Computed values

crystal	system	theory	remark	dipolar hyperfine constant T for ⁴⁷Ti (A∥ = a_iso + 2T) [MHz]
monoclinic ZrO2	complex of a carbon-for-oxygen substitution and a titanium-for-zirconium substitution (CO–TiZr), charge -1, spin 1/2, on the O site with 4 Zr at a mean 2.21 Å, about C1 symmetry, nucleus: Ti with 6 O at 1.91 to 2.42 Å and 1 C at 1.99 Å, part of the defect, 1.99 Å from the atom with the most spin	r2SCAN on HSE06 geometries	transition-metal guests' couplings missed their lab check; this charge is never the stable one; the orbital term is left out, and may be large; in a test radical the isotropic part was over 25% off the all-electron value	-0.61
monoclinic HfO2	complex of a titanium-for-hafnium substitution and a zirconium-for-hafnium substitution (TiHf–ZrHf), charge -2, spin 1, about C1 symmetry, nucleus: Ti with 7 O at 2.14 to 2.34 Å, part of the defect and with the most spin	r2SCAN on HSE06 geometries	transition-metal guests' couplings missed their lab check; the orbital term is left out, and may be large; in a test radical the isotropic part was over 25% off the all-electron value	-2.83